DFT results

When La<sub>2</sub>Pd<sub>6</sub>Al (P-3m1) is calculated with SevenNet-l3i5 (machine-learned potential), the second-order elastic constant C<sub>44</sub> is 18.20 GPa, the ν<sub>H</sub> is 0.394, the aggregate compressional wave velocity V<sub>P</sub> is 3.973 km/s, the shear sound speed (polycrystalline) is 1.662 km/s and the Θ<sub>D</sub> (elastic) is 207.8 K.